DFT results

Formula & Symmetry & System & Theory & Remark & Result \\
\hline
Ag2 In6 Sn1 & Cm, #8 & neutral tin-on-indium antisite (site 6 of 6), 27-atom cell, from the pure elements & PBEsol & - & formation energy 0.00 eV \\
Pd1 Pt1 Zr6 & I4/mmm, #139 & - & r2SCAN & - & E_f -0.48 eV atom⁻¹ \\
NbNi3 & - & (0001) film, about 13 Å thick & r2SCAN & - & electronic density of states near the Fermi level (within about 0.2 eV) 0.457 states/eV per atom \\
Zr8Ga4CN3 & P-3m1 & neutral Zr vacancy (site 3 of 4), 48-atom cell & r2SCAN+SOC & - & electronic density of states near the Fermi level (within about 0.4 eV) 0.350 states/eV per atom \\
S5 Se3 Ta1 W3 & P1, #1 & neutral selenium-on-sulfur antisite (site 2 of 5), 24-atom cell & rVV10 & doubtful: the cell may not be fully relaxed & electronic density of states near the Fermi level (within about 0.4 eV) 0.287 states/eV per atom \\
Au3 Bi1 In1 Sb1 & P21/m, #11 & (001) facet, 8.8 Å film & rev-vdW-DF2 & doubtful: it includes the strain energy of another functional's geometry & E_surf 0.63 J m-2 \\
Sn3P2Se6 & P-3 & - & PBEsol & - & B_0 38 GPa \\
Ba2 Se3 & P-1, #2 & (010) facet, 19.6 Å film & optB88-vdW & doubtful: it includes the strain energy of another functional's geometry & E_surf 0.58 J m-2 \\